Computed values

Ti2OF5 [I4/mmm] was studied in DFT-r2SCAN, where its density equals 2.98 g/cm³, its energy above competing phases equals 1 meV/atom, its cohesive energy equals 5.68 eV/atom and its states at Fermi level equals 0.33 per eV per atom.

Within DFT-r2SCAN, Ba2ScPaO6 [Fm-3m] (species: Pa2O5, start: crystal) is found to have an energy to give off solid Pa2O5 of 3.86 eV per formula unit of Pa₂O₅ and a mass that the first step gives off as Pa2O5 of 41.9 %.

NaSiBO4 [I-4] was studied in DD-r2SCANH, where its excess of the least direct gap over the band gap by DD-r2SCANH equals 0.05 eV.

Within HSE06+D3, CdZnCl4 [P2/m] is found to have a calculated band gap of 5.01 eV.

Within r2SCAN+rVV10, Rb2Fe3Te4 [Ibam] is found to have a volume of 30.2 Å³ per atom.

ScMgB [P-3m1] was studied in DFT-r2SCAN, where its shear modulus equals 58 GPa and its Young's modulus equals 138 GPa.

Within DFT-HSE06, SrCdBiH [P3m1] is found to have a calculated band gap of 1.01 eV.

Within DFT-r2SCAN, Rb2Co3Pd14 [R-3m] is found to have a net magnetic moment of 0.53 μB per atom.

Within DFT-PBE, AgAsS2 [C2/c] is found to have a calculated band gap of 0.58 eV. When AgAsS2 (phase not stated) is measured, the band gap is 2.08 eV (295 K, indirect, polarization perpendicular to crystal axis, indirect absorption edge).

Within r2SCAN+U, RbMnF4 [P4/mmm] is found to have a density of 3.72 g/cm³ and an energy above competing phases of 41 meV/atom.

Within r2SCAN+rVV10, K2CdPb [Cmcm] is found to have a formation energy of -0.25 eV per atom.

2H-AuAlO2 was studied in r2SCANh, where its net magnetic moment equals 0.00 μB per atom.